First-principles data

gaseous Ru(SiCl3)Cl3 / r2SCAN-D4//ωB97X-D3(BJ) / ΔE(singlet → triplet) 5.2 kJ/mol
gaseous RuO(OOH)F3 / r2SCAN-D4//ωB97X-D3(BJ) / ΔE(singlet → triplet) 71.7 kJ/mol
gaseous Rh(OH)Cl2 / r2SCAN-D4//ωB97X-D3(BJ) (remark: a ground state's spin is unsure) / ΔE(singlet → triplet) -3.7 kJ/mol
gaseous Ir(NH2NH)Cl2 / r2SCAN-D4//ωB97X-D3(BJ) (remark: strong spin-orbit coupling is left out) / ΔE(singlet → triplet) 4.3 kJ/mol
gaseous Mo(N(CH3)2)3(NH2NH) / PW6B95-D3(BJ)//ωB97X-D3(BJ) / ΔE(singlet → triplet) 29.8 kJ/mol
gaseous CoHBr(CO)2(NO) / PBE0-D3(BJ)//ωB97X-D3(BJ) (remark: spin-contaminated) / ΔE(singlet → triplet) 43.5 kJ/mol
gaseous Rh(OOH)Cl2 / PW6B95-D3(BJ)//ωB97X-D3(BJ) (remark: a ground state's spin is unsure) / ΔE(singlet → triplet) 9.4 kJ/mol